{"compound": "K7O2Br3", "space_group": "I4/mmm", "method": "r2SCAN+rVV10", "energy separation between the two highest valence bands [eV]": 0.00}
{"compound": "RbBaN3H6", "space_group": "C2/c", "method": "DFT-r2SCAN", "shear modulus [GPa]": 9.0, "E [GPa]": 23.0, "transverse contraction ratio": 0.28, "ρ [g/cc]": 2.99, "B [GPa]": 16.2, "universal anisotropy factor A_U": 1.1}
{"compound": "C3H6N10O", "space_group": "P21/c", "method": "r2SCAN+rVV10", "2p-projected electron count per C site in the occupied bands": 1.8, "DOS-weighted average of E − E_VBM over occupied C 2p states [eV]": -6.61, "1s-projected electron count per H site in the occupied bands": 0.5, "DOS-weighted average of E − E_VBM over occupied H 1s states [eV]": -7.94, "2p-projected electron count per O site in the occupied bands": 4.4, "DOS-weighted average of E − E_VBM over occupied O 2p states [eV]": -3.66}
{"compound": "Al5La3S12", "space_group": "Ia-3d", "method": "DFT-r2SCAN", "mean atoms-in-molecules (AIM) charge on La [e]": 1.97, "mean atoms-in-molecules (AIM) charge on Al [e]": 2.36, "mean atoms-in-molecules (AIM) charge on S [e]": -1.48}
{"compound": "RuK4O4", "space_group": "I4/m", "system": "99Ru Mössbauer spectrum", "method": "DFT-r2SCAN", "δ(Ru) relative to metallic Ru [mm/s]": 0.36, "signed quadrupole coupling constant (QCC) of Ru [mm/s]": 0.06, "zz component of the Ru electric-field-gradient tensor in its principal axis system [×10²¹ V/m²]": 0.72, "EFG asymmetry parameter η at the Ru site": 0.00}
{"compound": "Bi6PbTe10", "space_group": "R-3m", "method": "r2SCAN+rVV10", "E_above_hull [meV atom⁻¹]": 0.0, "atomization energy per atom [eV/atom]": 2.85, "ρ [g/cc]": 7.66, "formation enthalpy with spin-orbit coupling [eV/atom]": -0.217, "expt.": "formation enthalpy = -333 kJ/mol (298 K)"}
{"compound": "GaTa3N", "space_group": "Cmcm", "method": "DFT-r2SCAN", "ε_2^inter(0.5 eV)": 50, "ε_2^inter(0.75 eV)": 40, "ε_2^inter(1 eV)": 36, "ε_2^inter(1.25 eV)": 30, "ε_2^inter(1.5 eV)": 31, "ε_2^inter(2 eV)": 26}
{"compound": "gamma-CaP2O6", "space_group": "Cc", "method": "DFT-r2SCAN", "m*_h (10° off [10−1]) [m₀]": 14, "hole effective mass along [010] [m₀]": 21, "m*_h (5° off [101]) [m₀]": 23}
{"compound": "VYF6", "space_group": "Fm-3m", "method": "r2SCAN+U", "shear modulus [GPa]": 37.8, "E [GPa]": 99.8, "transverse contraction ratio": 0.32, "ρ [g/cc]": 3.03, "B [GPa]": 92.9, "universal anisotropy factor A_U": 6.6}
{"compound": "H2Te", "space_group": "P21/m", "method": "r2SCAN+rVV10", "ε_2^inter(3 eV)": 0.60, "ε_2^inter(5 eV)": 0.52}
{"compound": "ZnNi12As3", "space_group": "P4/mmm", "method": "DFT-r2SCAN", "N_3d(E_F) of Ni in states/(eV·Ni atom)": 0.73, "N_3d(E_F) of Zn in states/(eV·Zn atom)": 0.005, "N_4s(E_F) of As in states/(eV·As atom)": 0.031, "N_4p(E_F) of As in states/(eV·As atom)": 0.31}
{"compound": "Pa2CeRb3O9", "space_group": "P-3m1", "method": "DFT-r2SCAN", "E_f [eV/atom]": -3.08}
{"compound": "SrFeRhP2", "space_group": "I-4m2", "method": "DFT-r2SCAN", "mean atoms-in-molecules (AIM) charge on Sr [e]": 1.45, "mean atoms-in-molecules (AIM) charge on Fe [e]": 0.51, "mean atoms-in-molecules (AIM) charge on Rh [e]": -0.38, "mean atoms-in-molecules (AIM) charge on P [e]": -0.79}
{"compound": "CoTaHf", "space_group": "Fmmm", "method": "DFT-r2SCAN", "spectral width of the indefinite-permittivity range [eV]": 0.00, "average interband contribution to Im(ε) in the 800–2500 nm range": 56}
{"compound": "LiHg2Br5", "space_group": "P1", "method": "r2SCAN+rVV10", "zz component of the Li electric-field-gradient tensor in its principal axis system [×10²¹ V/m²]": -0.031, "EFG asymmetry parameter η at the Li site": 0.93, "magnitude of the Li quadrupole coupling constant [MHz]": 0.030, "highest Li NQR frequency [MHz]": 0.017}
{"compound": "PdNbB", "space_group": "Cmcm", "method": "DFT-r2SCAN", "unscreened plasma energy of the conduction electrons [eV]": 4.57, "minimum unscreened plasma energy over polarizations [eV]": 2.93, "lowest plasmon energy [eV]": 18.21, "percentage of solar radiation absorbed by an opaque slab [%]": 42, "visible light transmittance of a 10 nm film [%]": 17, "spectral width of the indefinite-permittivity range [eV]": 0.00}
{"compound": "Au4PdBa7", "space_group": "Cm", "method": "DFT-r2SCAN", "mean atoms-in-molecules (AIM) charge on Ba [e]": 1.11, "mean atoms-in-molecules (AIM) charge on Pd [e]": -1.59, "mean atoms-in-molecules (AIM) charge on Au [e]": -1.54}
{"compound": "AlGaLa2", "space_group": "P4/mmm", "method": "DFT-r2SCAN", "spectral width of the indefinite-permittivity range [eV]": 0.00, "average interband contribution to Im(ε) in the 800–2500 nm range": 37}
{"compound": "CuNiCa2P2", "space_group": "P-6m2", "method": "DFT-r2SCAN", "intensity reflection coefficient at 450 nm [%]": 32, "intensity reflection coefficient at 550 nm [%]": 35, "intensity reflection coefficient at 633 nm [%]": 36, "intensity reflection coefficient at 650 nm [%]": 37}
{"compound": "AgMg4", "space_group": "R-3m", "method": "DFT-r2SCAN", "plasma energy [eV]": 7.17, "root-mean-square Fermi velocity [×10⁵ m/s]": 10.5, "figure of merit ρ_0λ [×10⁻¹⁶ Ω m²]": 10.7, "ħω_p,min [eV]": 7.04, "max. plasma freq. [eV]": 7.44, "resistivity scaling figure of merit ρλ for the best axis [×10⁻¹⁶ Ω m²]": 10.6}
{"compound": "Al2Ga5La5", "space_group": "C2/m", "method": "DFT-r2SCAN", "5d-projected electron count per La site in the occupied bands": 2.2, "mean energy of the filled lanthanum 5d states measured from the Fermi level [eV]": -1.56, "4f-projected electron count per La site in the occupied bands": 0.1, "mean energy of the filled lanthanum 4f states measured from the Fermi level [eV]": -1.10, "4s-projected electron count per Ga site in the occupied bands": 1.1, "mean energy of the filled gallium 4s states measured from the Fermi level [eV]": -6.16}
{"compound": "AgHf2C", "space_group": "Cmcm", "method": "DFT-r2SCAN", "electronic density of states N(E_F) with SO coupling [per eV per atom]": 0.48}
{"compound": "AlCo5Fe2B2", "space_group": "P4/mbm", "method": "DFT-r2SCAN", "N_3d(E_F) of Fe in states/(eV·Fe atom)": 0.086, "N_3d(E_F) of Co in states/(eV·Co atom)": 0.36, "N_3p(E_F) of Al in states/(eV·Al atom)": 0.28, "N_2p(E_F) of B in states/(eV·B atom)": 0.18}
{"compound": "PbPd2Pr2", "space_group": "P4/mbm", "method": "DFT-r2SCAN", "d_NN(Pd–Pd) [angstrom]": 2.77, "shortest Pr–Pd bond length [angstrom]": 2.98, "shortest Pd–Pb bond length [angstrom]": 3.17}